When an O atom (bonded to 1 In, 1 Ga and 1 Zn; 4.00 Å from the defect) at interstitial H (charge -1; as a hydroxyl; nearest metals Zn at 2.4 Å, Zn at 2.4 Å, Ga at 2.7 Å, In at 3.0 Å and Zn at 3.4 Å) in InGaZnO₄ in a low-density amorphous state at 5.24 g/cm³ is calculated with LAK on r2SCAN geometries (remark: such values missed their lab check; a learned potential made the glass; metals trap two of the electrons, and in HSE06 such forms are almost never as stable as charge +1; includes a lasting rearrangement of the glass), the electric quadrupole coupling constant C_Q of the O-17 nucleus is 5.51 MHz.